Calculated properties

When Zn2CdS3 in Cmc21, #36 is calculated with DFT (r2SCAN), the V/N is 21 Å³/atom.

We ran PET-OMAD-S (machine-learned potential) on MoTiGe in Pmmn, #59 (remark: without LO-TO splitting) and found that its ω_max(Γ) is 288 cm-1.

When Zr2S3Se in P-3m1, #164 is calculated with optB88-vdW, the calculated energy band gap is 0.6 eV.

We ran PBEsol+D3(BJ) on Zn6SSe2Te3 in Pm, #6 (remark: doubtful: it includes the strain energy of another functional's geometry) and found that its enthalpy of formation is -0.5 eV/atom.

We ran optPBE-vdW on TiCu2Te3 in Imm2, #44 (remark: doubtful: the gap is so narrow that the bands may be inverted) and found that its effective mass of electrons is 0.78 mₑ.

We ran GAM on SnSi2CGe2 in P3m1, #156 and found that its calculated energy band gap is 0.0 eV.

We ran PET-OMat-S (machine-learned potential) on Mg2SiGe2 in Cm, #8 (remark: doubtful: it relaxed to a cell whose proportions differ from the given one's by over 8%) and found that its polycrystalline shear modulus in the Voigt-Reuss-Hill approximation is 12.28 GPa, its E_VRH is 34.04 GPa, its Poisson's ratio ν_H in the Hill approximation is 0.387, its polycrystalline longitudinal sound velocity is 4.404 km/s, its shear sound speed (polycrystalline) is 1.895 km/s and its θ_D^el is 229.0 K.

We ran PET-MAD-S 1.6+D3(BJ) (machine-learned potential) on YBaO2Cl in P4mm, #99 and found that its polycrystalline shear modulus in the Voigt-Reuss-Hill approximation is 21.67 GPa, its E_VRH is 56.73 GPa, its elastic constant C11 is 98.33 GPa, its elastic constant C12 is 47.99 GPa, its elastic constant C13 is 36.04 GPa and its elastic constant C33 is 47.83 GPa.